compound  case  functional  remark  log10 of the rate of crossing the barrier in s⁻¹ (from the gas at 1 Torr, per free site, 400 °C)  log10 of the rate of crossing the barrier in s⁻¹ (from the gas at 1 Torr, per free site, 600 °C)  log10 of the rate of crossing the barrier in s⁻¹ (from the gas at 1 Torr, per free site, 800 °C)  log10 of the rate of crossing the barrier in s⁻¹ (from the gas at 1 Torr, per free site, 1000 °C)  log10 of the rate constant of crossing the barrier in s⁻¹ (from the adsorbed state, 400 °C)  log10 of the rate constant of crossing the barrier in s⁻¹ (from the adsorbed state, 600 °C)
clean Si(001) 2×1 surface, four-dimer cell  reaction SiH3CH3(g) → SiH2CH3* + H* (dissociative adsorption) at the two atoms of one dimer (bare Si and bare Si), A = 1.18 nm² per surface cell  transition-state theory on HSE06-D3(BJ)//r²SCAN+rVV10  r2SCAN+rVV10 missed its lab check on barriers  4.2  3.7  3.4  3.3  9.7  10.3